Simulation summary

ωB97M-V//r2SCAN+rVV10 run on GeH4 adsorbed at the bare (110) facet of InP, molecular adsorption, coverage 0.68 nm⁻² (remark: the same calculation in r2SCAN+rVV10 missed its lab check) finished: adsorption energy (negative if bound) = -0.40 eV
PBEsol (partly with r2SCAN force constants) + T-matrix and Boltzmann transport run on gallium antimonide-I, Cu_Ga, -2 charge state, 1 × 10²⁰ defects per cm³, excluding phonon scattering by free carriers (remark: the same calculation in r2SCAN missed its lab check on dopants that give free carriers; the defect's scattering is probably a little low; the host's gap nearly or wholly closes in this functional) finished: mean phonon-defect scattering rate from the force-constant change alone (0.5 THz) = 0.039 ns⁻¹, mean phonon-defect scattering rate from the force-constant change alone (1 THz) = 1.2 ns⁻¹, mean phonon-defect scattering rate from the force-constant change alone (1.5 THz) = 10 ns⁻¹, mean phonon-defect scattering rate from the force-constant change alone (2 THz) = 10 ns⁻¹, mean phonon-defect scattering rate from the force-constant change alone (3 THz) = 1.5 ns⁻¹